First-principles data

At the HSEsol level, tetragonal La3Y12Sc (P4/mmm, No. 123) shows a density of states N(E) averaged over approximately EF ± 0.4 eV of 1.393 states/eV per atom. At the HSE06 level, the (100) face of orthorhombic Pb4S3Se (Pmmn, No. 59) (film thickness 4.2 Å) shows a computed VBM–CBM gap of 2.3 eV.